DFT results

r²SCAN gives Mo3MnSn2C2 [P3m1, trigonal] a calculated band-gap energy of 0.00 eV.

HSE06 predicts that Cu4Al3 [Immm] (remark: doubtful: it relaxed to a cell whose proportions differ from the given one's by over 8%) has a calculated band-gap energy of 0.00 eV. As measured, Cu4Al3 (monoclinic) has a band gap of 0 eV (metallic, no gap).

PBEsol predicts that Hf3Ta3In2 [I4mm, tetragonal] has a formation energy per atom of -0.09 eV/atom.

BEEF-vdW predicts that Cr2Ir [Fd-3m, cubic] has a N(E) within ~0.2 eV of E_F of 0.802 states/eV per atom.

LDA gives a sheet of ZnI2 a calculated band-gap energy of 1.87 eV.

HSE06 predicts that In2Al4AsPSb4 [Cm, monoclinic] has a calculated band-gap energy of 0.34 eV.

HSE06 predicts that ordered Sc0.125Al0.75Ga0.125N [P3m1, trigonal] has a CBM effective mass of 1.08 mₑ.

LAK predicts that Sr2Sn2Bi [Cmmm, orthorhombic] has a N(E) within ~0.2 eV of E_F of 0.317 states/eV per atom.

WC gives ordered Ba0.25Ca0.75O [Pm-3m, cubic] a formation energy per atom of -2.74 eV/atom.

r²SCAN gives VAu3 [Pm-3m, cubic] a V/N of 17.1 Å³/atom.

PBEsol gives MoW8 [I4/mmm, tetragonal] a N(E) within ~0.2 eV of E_F of 0.473 states/eV per atom.

SCAN gives Al5B2P2As5 [R3m, rhombohedral] (+3% equibiaxial strain in (0001)) a hole effective mass (harmonic mean over directions) of 0.273 mₑ.

WC gives Ti4RuRh [P4/mmm, tetragonal] (lattice parameters set to Zr4RuRh values) a N(E) within ~0.2 eV of E_F of 1.186 states/eV per atom.

r²SCAN predicts that ordered In1.75Ga0.25AsBi [Pm, monoclinic] (-1% [010] uniaxial strain) has a lattice parameter a of 7.840 Å, a unit-cell edge length b of 4.459 Å, a cell parameter along the c axis of 15.03 Å, a crystallographic density D_x of 6.442 g/cm3, a mean nearest-neighbour (NN) spacing of 2.697 Å and a shortest Bi nearest-neighbour distance of 2.728 Å.

LDA gives RbTlAg2Te2 [P-3m1] a calculated band-gap energy of 0.22 eV.

MACE-MPA-0 (machine-learned potential) predicts that YNbO4 (yttrium orthoniobate) [I4_1/amd, tetragonal] has a B_0 of 123 GPa.

r²SCAN gives Rh5Co [P2/m] (spins up-up-down) a magnetization M of 0.26 μB/atom.

HSE06+D3(BJ) predicts that C3H3IO2 [Cmce, orthorhombic] (at p = 1 GPa) has a calculated minimum vertical band gap of 3.538 eV.

r²SCAN predicts that YSc2Pb4 [Immm, orthorhombic] (remark: without LO-TO splitting) has a highest optical phonon frequency at Γ of 216 cm-1.

PBEsol+DMFT gives Fe2Co3Pt4 [C2/m] a maximum dynamically screened moment of a d shell in the paramagnetic state of 2.549 μB and a maximum equal-time d-shell moment of 2.795 μB.

mTASK predicts that ordered Mg0.5Zn0.5GaAlO4 [Imm2, orthorhombic] (-0.5% equibiaxial strain in (001)) has a median optical transition energy of 14.46 eV.

PET-OMAD-S (machine-learned potential) predicts that BaAg2TlSe4 [I-42m, tetragonal] has a G_H of 16.49 GPa, a modulus of elasticity (Hill average) of 44.02 GPa, a C11 of 91.14 GPa, a C12 of 58.31 GPa, a C13 of 26.82 GPa and a C33 of 42.77 GPa.

rVV10 gives C5BCl2MnO5 [Fdd2, orthorhombic] (at p = 2 GPa) a CBM effective mass of 1.97 mₑ.

RPA@PBEsol gives CrIrCoSn [F-43m, cubic] (remark: doubtful: it includes the strain energy of another functional's geometry) a formation energy per atom of -0.07 eV/atom.